Simulation summary

According to r2SCAN+U+rVV10, orthorhombic Cu4Ge3SiO12 in Pmm2, no. 25 has a nearest neighbours (Si–O) of 1.62 Å, a nearest neighbours (Ge–O) of 1.74 Å and a nearest neighbours (Cu–O) of 1.93 Å.

At the DFT-r2SCAN level, orthorhombic CaIrInSn in Amm2, no. 38 shows a nearest neighbours (Ir–Sn) of 2.71 Å, a nearest neighbours (Ir–In) of 2.77 Å and a nearest neighbours (Ca–Ir) of 2.97 Å.

According to DFT-r2SCAN, Hf2Ti4C3S3 in C2/c has a nearest neighbours (Ti–C) of 2.16 Å, a nearest neighbours (Hf–C) of 2.23 Å and a nearest neighbours (Ti–S) of 2.56 Å.

According to r2SCAN+U, rhombohedral Ta3Mo(PO4)6 in R3, no. 146 has a nearest neighbours (P–O) of 1.49 Å, a nearest neighbours (Ta–O) of 1.94 Å and a nearest neighbours (Mo–O) of 2.10 Å.

At the DFT-r2SCAN level, tetragonal TaVIr2 in P4/mmm, no. 123 shows a nearest neighbours (V–Ir) of 2.62 Å and a nearest neighbours (Ta–Ta) of 2.83 Å.

At the r2SCAN+U level, triclinic CuZnP2O7 in P-1, no. 2 shows a nearest neighbours (P–O) of 1.50 Å, a nearest neighbours (Cu–O) of 1.90 Å and a nearest neighbours (Zn–O) of 1.97 Å.

According to DFT-r2SCAN, Ti3Ta4W2 in P-1 has a nearest neighbours (Ti–W) of 2.70 Å, a nearest neighbours (Ti–Ti) of 2.72 Å and a nearest neighbours (Ta–W) of 2.73 Å.

At the DFT-r2SCAN level, orthorhombic Y2OSe2 in Ibam, no. 72 shows a nearest neighbours (Y–O) of 2.27 Å and a nearest neighbours (Y–Se) of 2.85 Å.

According to DFT-r2SCAN, NiPd2Sn4 in R-3m has a nearest neighbours (Ni–Pd) of 2.60 Å, a nearest neighbours (Pd–Sn) of 2.67 Å and a nearest neighbours (Ni–Sn) of 2.68 Å.

At the DFT-r2SCAN level, cubic Y4AuGa12 in Im-3m, no. 229 shows a nearest neighbours (Au–Ga) of 2.64 Å, a nearest neighbours (Ga–Ga) of 2.73 Å and a nearest neighbours (Y–Ga) of 3.05 Å.

According to r2SCAN+rVV10, monoclinic C14H10CdN12S2 in P2_1/c, no. 14 has a nearest neighbours (C–H) of 1.08 Å, a nearest neighbours (C–N) of 1.17 Å, a nearest neighbours (N–N) of 1.30 Å, a nearest neighbours (C–S) of 1.63 Å and a nearest neighbours (Cd–N) of 2.31 Å.

At the DFT-r2SCAN level, BaZrSi2O7 in C2 shows a nearest neighbours (Si–O) of 1.61 Å, a nearest neighbours (Zr–O) of 2.05 Å and a nearest neighbours (Ba–O) of 2.53 Å.

At the DFT-r2SCAN level, tetragonal Ni9InSb2 in P4/mmm, no. 123 shows a nearest neighbours (Ni–Sb) of 2.57 Å, a nearest neighbours (Ni–Ni) of 2.58 Å and a nearest neighbours (Ni–In) of 2.61 Å.

According to DFT-r2SCAN, rhombohedral KNaPa2O6 in R3, no. 146 has a nearest neighbours (Pa–O) of 2.17 Å, a nearest neighbours (Na–O) of 2.54 Å and a nearest neighbours (K–O) of 2.68 Å.

According to DFT-r2SCAN, monoclinic KBe2P3O10 in C2/c, no. 15 has a nearest neighbours (P–O) of 1.50 Å, a nearest neighbours (Be–O) of 1.61 Å and a nearest neighbours (K–O) of 2.82 Å.

According to DFT-r2SCAN, LaNiCu2Ga in Imm2 has a nearest neighbours (Ni–Ga) of 2.41 Å, a nearest neighbours (Ni–Cu) of 2.44 Å and a nearest neighbours (La–Ni) of 3.11 Å.

At the r2SCAN+U level, orthorhombic CaNiCrO(PO4)2 in Pnma, no. 62 shows a nearest neighbours (P–O) of 1.52 Å, a nearest neighbours (Cr–O) of 1.70 Å, a nearest neighbours (Ni–O) of 2.03 Å and a nearest neighbours (Ca–O) of 2.28 Å.

According to DFT-r2SCAN, monoclinic AuSn4SeS2 in P2/m, no. 10 has a nearest neighbours (Au–Sn) of 2.83 Å, a nearest neighbours (Sn–S) of 2.84 Å and a nearest neighbours (Sn–Se) of 2.94 Å.

At the DFT-r2SCAN level, tetragonal LaPd4Pt2 in I4/mmm, no. 139 shows a nearest neighbours (Pt–Pt) of 2.68 Å, a nearest neighbours (Pd–Pd) of 2.77 Å and a nearest neighbours (La–Pd) of 2.82 Å.

According to r2SCAN+rVV10, monoclinic C8H12CuN2O8S2 in P2_1/c, no. 14 has a nearest neighbours (N–Cu) of 1.95 Å.

According to r2SCAN+rVV10, triclinic RbOsH2Cl8 in P-1, no. 2 has a nearest neighbours (H–Cl) of 1.30 Å, a nearest neighbours (Os–Cl) of 2.29 Å and a nearest neighbours (Rb–Cl) of 3.47 Å.

At the r2SCAN+rVV10 level, NpTe2I2 in C2/m shows a nearest neighbours (Te–Te) of 2.68 Å and a nearest neighbours (Np–I) of 3.09 Å.

According to r2SCAN+rVV10, monoclinic Na3Ce2PuTe6 in C2/m, no. 12 has a nearest neighbours (Pu–Te) of 3.15 Å, a nearest neighbours (Ce–Te) of 3.19 Å and a nearest neighbours (Na–Te) of 3.23 Å.

At the DFT-r2SCAN level, CuAu5Si in P4/mmm shows a nearest neighbours (Au–Si) of 2.55 Å, a nearest neighbours (Au–Au) of 2.85 Å and a nearest neighbours (Cu–Au) of 2.85 Å.